Calculated properties

r²SCAN+rVV10 run on h-BN (space group P63/mmc), interstitial Al (remark: the spin is unsure; a lower state may be missing) finished: unpaired-electron count n_unp at a net charge of +3 = 0.0, unpaired-electron count n_unp at a net charge of +1 = 0.0, unpaired-electron count n_unp at a net charge of 0 = 1, unpaired-electron count n_unp at a net charge of -1 = 0.0, local magnetic moment on the Al atom in charge state 0, within its PAW sphere = 0.10 μB
PBE0-D3(BJ)//ωB97X-D3(BJ) run on the gas-phase dissociative ionization e⁻ + AlCl3(SMe2) → AlCl2(SMe2) + Cl⁺ + 2 e⁻ (remark: not checked against measurements) finished: minimum energy thermochemically required for the reaction at 0 K = 18.10 eV